half-Heusler ZrPdSn was studied in the relaxation of a second structure type (r²SCAN), where its calculated Kohn–Sham gap of the ZrBeSi-type phase equals 0.00 eV.